DFT results

| Formula | Space group | Case | Functional | Result |
|---|---|---|---|---|
| MoSSe | P63mc | +2.25% biaxial strain in the (0001) plane, other dimensions held | PBE+D3(BJ) | strain-induced change in total energy 13.62 meV atom⁻¹; mean in-plane stress (negative in compression) 5.242 GPa |
| 27R-SiC | - | +0.75% uniaxial strain along [1-100] | Tersoff (force field) | strain-induced change in total energy 0.813 meV atom⁻¹; uniaxial stress (tension positive) 3.356 GPa |